Calculated properties

LaZr2Ga2 (I4/mmm) by r2SCAN => electric field gradient V_zz at La -3.37 ×10²¹ V/m², lanthanum electric field gradient (EFG) asymmetry parameter 0.00, abs(C_Q) for La 16.8 MHz, highest La NQR frequency 3.59 MHz, electric field gradient V_zz at Zr -4.68 ×10²¹ V/m², zirconium electric field gradient (EFG) asymmetry parameter 0.00